{"formula": "RbHgAs", "sg": "P6_3/mmc, #194", "xc": "r2SCAN", "bulk modulus [GPa]": 29}
{"formula": "Nb2Te2Se", "sg": "P2_1/m, #11", "xc": "r2SCAN+rVV10", "bulk modulus [GPa]": 37}
{"formula": "MoSi", "sg": "P2_13, #198", "xc": "r2SCAN", "bulk modulus [GPa]": 224}
{"formula": "FeIn31Sn16Se16", "sg": "P2", "xc": "r2SCAN+rVV10", "bulk modulus [GPa]": 43}
{"formula": "Na3LaO3", "sg": "Pm-3m, #221", "xc": "r2SCAN+rVV10", "bulk modulus [GPa]": 81}
{"formula": "Gd2ZrO5", "sg": "Pnma, #62", "xc": "r2SCAN", "bulk modulus [GPa]": 125}
{"formula": "Mn3(PO4)2", "sg": "P2_1/c, #14", "xc": "r2SCAN+U", "bulk modulus [GPa]": 90}
{"formula": "PbNiO3", "sg": "R3c, #161", "xc": "r2SCAN", "bulk modulus [GPa]": 149}